Calculated properties

compound & case & functional & remark & Al 2p3/2 binding energy (referenced to the vacuum level of the adsorbate-free surface, calibrated to one measured line) [eV] \\
\hline
amorphous Al$_2$O$_3$ with a surface fluorine density of 7.2 nm⁻² & surface Al atom (bonded to F and 3 O, and to C of the adsorbate; 1.4 Å below the adsorbate-free surface's top heavy atom) beside intact adsorbed GaEt3, coverage = 0.90/nm2 & HSE06 ΔSCF on r²SCAN+rVV10 geometries & its lab check passed, but had no case like this; one small patch, and a learned potential made the glass; the surface is metastable, as it has a lower form; its calibration, in a metal, may not carry over; a bond of the surface opens & 81.69 \\